Calculated properties

According to r²SCAN+rVV10, C18H15Cl2N3O2 (space group P-1) has a carbon 2p occupation number per atom of 2.7, a mean energy of the filled carbon 2p states measured from the valence band edge of -5.17 eV, a hydrogen 1s occupation number per atom of 0.6, a mean energy of the filled hydrogen 1s states measured from the valence band edge of -5.81 eV, an oxygen 2p occupation number per atom of 4.6 and a mean energy of the filled oxygen 2p states measured from the valence band edge of -3.93 eV.
At the r²SCAN level, Ni2Ga2Al (space group P-3m1) shows a C11 of 250 GPa, a C12 of 90.0 GPa, a C13 of 74.0 GPa, a C33 of 332 GPa, a C44 of 72.1 GPa and a C14 of -3.3 GPa.
According to r²SCAN, MnPdCu2 (space group Pmmn) has a plasma energy of 6.21 eV, a Fermi velocity vF (rms) of 7.10 ×10⁵ m/s, an electrical resistivity times electron MFP of 10.0 ×10⁻¹⁶ Ω m², an ωp,min of 5.85 eV, an ωp,max of 6.53 eV and an electrical resistivity times electron mean free path (ρ·λ) for transport along the best axis of 9.13 ×10⁻¹⁶ Ω m².
According to r²SCAN+rVV10, Rb6InP3 (space group P1) has a hull distance of 0.0 meV per atom, a cohesion energy of 2.28 eV/atom and a volumetric mass density of 3.34 g/cc.